{"compound": "Mn2VO6", "space_group": "P21/c", "method": "r2SCAN+U", "D_calc [g/cm³]": 5.01}